Computed values

zirconia covered by largely disordered PbRu, with 4.5 interfacial O atoms per nm² was studied in DFT-r2SCAN (remark: a learned potential made the glass), where its work function of the parted electrode equals 4.132 eV.